Computed values

- SiO2 (P6322), Au substituting for Si, 1 in 12: optB88-vdW calculated maximum gap around the Fermi energy 3.447 eV, calculated energy gap between occupied and unoccupied states 0.397 eV; vs expt.: undoped SiO2 (quartz, P3121): band gap = 9.0 eV (approximate)
- Pd-Au compound PdAu (Pmma), (1 0 0)-oriented surface, 9.3 Å thick layer: optB88-vdW (remark: doubtful: it includes the strain energy of another functional's geometry) surface energy γ 1.29 J/m^2